Relaxed structures from a DFT study of the aqueous oxidation of the Si-Si bond of SiH2-Si on an edge of a ten-atom cage cut from silicon and capped with H, as on a (100) face (a cluster model of silicon) by H2O2 with F⁻; 3 further explicit waters, its parts already together, multistep oxidation

They can include metastable forms and fragments. Learned potentials proposed many of the starting structures.

The reactants' complex (1 F, 24 H, 5 O and 10 Si atoms, charge -1, singlet), relaxed in B3LYP-D4 in a continuum of water:
40
pbc="F F F"
Si 0.054 -2.007 3.293
Si 0.472 0.137 4.153
Si -1.176 1.613 3.374
Si -1.158 1.665 1.028
Si -1.567 -0.489 0.192
Si 0.1 -1.962 0.945
Si 2.233 -1.244 0.281
Si 2.617 0.933 1.069
Si 2.567 0.894 3.416
Si 0.946 2.375 0.271
O -0.323 -3.016 -4.006
O 0.321 -2.612 -2.777
F -1.483 0.654 -4.262
O 0.84 -0.062 -3.428
O -2.603 -1.614 -3.859
O -2.104 2.658 -2.728
H 1.083 -2.959 3.797
H -1.276 -2.481 3.767
H 0.449 0.095 5.645
H -2.517 1.176 3.856
H -0.923 2.979 3.911
H -2.211 2.606 0.547
H -2.892 -0.97 0.676
H -1.608 -0.458 -1.293
H -0.161 -3.335 0.426
H 2.375 -1.284 -1.198
H 3.256 -2.161 0.861
H 3.953 1.408 0.605
H 3.641 -0.005 3.922
H 2.824 2.259 3.954
H 0.957 2.375 -1.221
H 1.218 3.767 0.728
H -1.213 -2.563 -3.945
H 0.581 -1.665 -2.97
H 1.044 0.485 -2.655
H -0.054 0.259 -3.752
H -2.212 -0.699 -4.002
H -2.93 -1.607 -2.947
H -1.263 2.963 -2.359
H -1.859 1.89 -3.314

The products' complex (1 F, 24 H, 5 O and 10 Si atoms, charge -1, singlet), relaxed in B3LYP-D4 in a continuum of water:
40
pbc="F F F"
Si 2.557 -0.105 -3.041
Si 0.625 -1.419 -2.817
Si 0.509 -2.29 -0.635
Si 0.741 -0.745 1.123
Si 2.672 0.516 0.674
Si 2.534 1.582 -1.411
Si 0.582 2.863 -1.665
Si -1.375 1.547 -1.64
Si -1.204 -0.051 -3.35
Si -1.003 0.805 1.444
O -1.555 -1.394 4.392
O -1.584 0.7 -0.249
F -0.453 0.878 3.253
O -2.478 -2.808 2.133
O 1.393 2.591 4.171
O -3.277 -1.434 -0.142
H 2.606 0.485 -4.409
H 3.777 -0.944 -2.869
H 0.699 -2.567 -3.77
H 1.63 -3.27 -0.524
H -0.749 -3.077 -0.496
H 1.042 -1.546 2.347
H 3.892 -0.343 0.658
H 2.879 1.539 1.74
H 3.724 2.467 -1.597
H 0.635 3.507 -3.011
H 0.551 3.959 -0.656
H -2.535 2.46 -1.876
H -0.978 0.588 -4.678
H -2.451 -0.863 -3.441
H -0.636 2.244 1.357
H -2.334 0.433 1.978
H -1.14 -0.577 4.049
H -2.677 -0.655 -0.248
H -1.766 -3.394 1.836
H -1.876 -1.861 3.589
H 0.725 1.959 3.819
H 2.132 2.527 3.548
H -2.745 -2.31 1.322
H -3.088 -1.997 -0.907

An intermediate (1 F, 24 H, 5 O and 10 Si atoms, charge -1, singlet), relaxed in B3LYP-D4 in a continuum of water:
40
pbc="F F F"
Si 2.347 1.494 -3.368
Si 2.803 1.94 -1.11
Si 1.336 3.595 -0.332
Si -0.854 2.754 -0.452
Si -1.269 2.619 -2.759
Si 0.087 0.916 -3.624
Si -0.367 -0.997 -2.349
Si 0.159 -0.725 -0.076
Si 2.393 -0.022 0.106
Si -1.281 0.793 1.031
O -2.484 -0.249 3.345
O -1.58 -0.651 2.275
F -2.692 -3.838 -0.419
O -2.298 -3.203 1.879
O 0.014 -4.201 2.968
O 0.558 -1.608 3.672
H 2.654 2.697 -4.195
H 3.219 0.389 -3.862
H 4.236 2.338 -0.962
H 1.71 3.908 1.08
H 1.563 4.85 -1.111
H -1.715 3.896 0.023
H -2.691 2.252 -3.032
H -1.016 3.89 -3.502
H -0.196 0.639 -5.065
H -1.809 -1.353 -2.495
H 0.418 -2.153 -2.871
H 0.133 -2.1 0.507
H 3.288 -1.11 -0.386
H 2.727 0.19 1.546
H -0.818 1.622 2.189
H -2.74 0.834 0.721
H -1.905 0.273 3.931
H -2.08 -2.233 1.962
H -1.492 -3.658 2.234
H -2.509 -3.56 0.544
H 0.33 -3.299 3.23
H 0.633 -4.495 2.283
H -0.18 -1.21 3.142
H 1.369 -1.222 3.305
